Calculated properties

compound & space group & case & method & density of states within about 0.4 eV of the Fermi level [states/eV per atom] \\
\hline
TiPdSi2 & P21/m & Sn substituting for Si (9-fold site), 6.25% Sn & PBE & 0.472 \\